At the PBEsol+SOC level, Np1 O1 Se1 [P4/nmm] (+2.4% uniaxial strain along [100], other dimensions held) (remark: doubtful) shows a N(E) within ~0.2 eV of EF of 1.506 states/eV per atom. According to HSE06, TiFeN [P4/nmm] (spins up-down-up-down) has a theoretical band gap of 0.00 eV. According to RPA@r2SCAN, F1 H1 Mg1 [Ima2] has a total energy with respect to the Pmn21-ordered phase of -3.455 meV atom⁻¹. According to r2SCAN+rVV10, C1 N2 O3 Ti12 [Cmm2] (at 7.5 GPa) has a N(E) within ~0.4 eV of EF of 0.488 states/eV per atom. At the LDA level, Al3BN3Sb [Amm2] (remark: doubtful: it includes the strain energy of another functional's geometry) shows an enthalpy of formation of -0.73 eV atom⁻¹. According to MGGAC, V3Cr3Sb2 [R32] (on the lattice of V3Mo3Sb2) (remark: doubtful) has a N(E) within ~0.2 eV of EF of 0.629 states/eV per atom, a spin polarisation of the electronic states near the Fermi level of -7.70 % and a largest local magnetic moment (spin contribution) of 3.167 μ_B. According to HSE06, Al2 Co1 Cu3 Hf2 [P3m1] has a lowest zone-center optical phonon frequency (negative if imaginary) of 99.45 cm⁻¹. At the r²SCAN level, Ni1 O2 Rb3 [P42/mnm] (+2.25% uniaxial strain along [110], other dimensions held) shows a mean nearest-neighbour (NN) spacing of 2.313 angstrom, a smallest first-neighbour distance of oxygen of 1.756 angstrom and a first-shell O bond distance (max.) of 1.766 angstrom. According to vdW-DF-C09, LaTi2FeO6 [R3] has a N(E) within ~0.2 eV of EF of 0.606 states/eV per atom, a spin polarisation of the electronic states near the Fermi level of -84.46 % and a largest local magnetic moment (spin contribution) of 3.402 μ_B. According to SevenNet-0 (machine-learned potential), Ir1 O4 Ru1 [Pmn21] (+2.4% biaxial strain in the (001) plane) has a volume per atom of 11.0 Å³ per atom. At the HSE06 level, Al2 Mg3 O8 Si1 [Cm] (+1% biaxial strain in the (010) plane) shows a theoretical band gap of 5.27 eV. At the PET-OMat-S (machine-learned potential) level, Co1 In3 Sb3 [Fmm2] shows a volume per atom of 24.3 Å³ per atom. According to CHGNet 0.3.0 (machine-learned potential), Cl3 Cr1 F1 Tl2 [Immm] has a lowest zone-center optical phonon frequency (negative if imaginary) of 15.16 cm⁻¹. According to rVV10, Fe1 S2 Se2 W1 [C2/m] has a net spin moment of 0.34 Bohr magnetons per atom. According to LDA, ZrCrSb [Pnma] has a largest local magnetic moment (spin contribution) of 2.486 μ_B. According to r²SCAN, Ag2 Al1 Ca1 [P63/mmc] has a N(E) within ~0.2 eV of EF of 0.371 states/eV per atom. According to LDA, C2H5N7O4 [P21/c] (at 1 GPa) has a theoretical direct band gap of 2.240 eV. According to AM05, CaSeF [C2/m] (remark: without LO-TO splitting) has a highest phonon wavenumber at q = 0 (without LO–TO splitting) of 352 cm⁻¹. According to vdW-DF-C09, Br1 I2 Nb1 O1 [C2/m] has a harmonic mean of the directional hole effective masses of 1.120 m_0. According to MACE-MPA-0 (machine-learned potential), Au3 Sc5 [P4/mmm] has a volume per atom of 21.1 Å³ per atom. At the evGW@r2SCAN level, Al1 Au2 Ga1 S4 [I222] shows a theoretical band gap of 2.05 eV. According to HSE06, B1 Li1 N2 Zn1 [I-4m2] has a volumetric mass density of 3.050 g/cm^3, a mean nearest-neighbour (NN) spacing of 1.620 angstrom, a cell parameter a of 3.666 angstrom, a lattice parameter c of 9.003 angstrom and an avg. NN distance at the Zn site (4 neighbors) of 2.050 angstrom. At the TM level, cubic perovskite BaNpO3 shows a largest local magnetic moment (spin contribution) of 3.066 μ_B. According to HSE12s, Ag1 Ti1 [Imma] has a net spin moment of 1.04 Bohr magnetons per atom. At the HSE06 level, F34 Fe7 Sn7 [C2/m] (on the lattice of Fe7Pb7F34) shows a theoretical band gap of 1.51 eV. At the PBEsol level, As1 Sb1 U1 [P4/nmm] shows a net spin moment of 0.00 Bohr magnetons per atom. According to PBEsol, Cd4 Hg1 Se5 [I-4] has a C33 of 63.44 GPa, a C44 of 22.28 GPa, a νH of 0.368, a longitudinal wave velocity of the polycrystalline aggregate of 3.442 km/s, a S-wave velocity of the polycrystalline material of 1.574 km/s and a Debye characteristic temperature from elastic data of 173.2 K. At the r²SCAN level, Bi1 K1 S1 Te1 [Cm] shows an enthalpy of formation of -0.74 eV atom⁻¹. According to rSCAN, S1 Se1 Sn2 [P4/mmm] has an enthalpy of formation of -0.40 eV atom⁻¹. According to PBEsol, HfMnCoSn [F-43m] has a K0 of 189 GPa. According to PBEsol, PbNiBiF [P4/nmm] (-0.75% uniaxial strain along [001]) has a volume per atom of 20.0 Å³ per atom. According to PET-OMat-S (machine-learned potential), Sr2FeCrSe6 [Fm-3m] has a K0 of 45 GPa.